r2SCAN+rVV10 predicts that TiO(SeO$_4$) (Cc) (window: 700 1400) has a scattering efficiency of the strongest Raman line between 700 and 1400 cm⁻¹ of 273.4 10⁻⁹ per cm and steradian, a scattering efficiency of all the Raman lines between 700 and 1400 cm⁻¹, longitudinal ones aside of 1148.3 10⁻⁹ per cm and steradian, a share of the strongest Raman line between 700 and 1400 cm⁻¹ in the spectrum's area of 6 % and a highest vibration at Γ, without the longitudinal shift of 1029 cm⁻¹.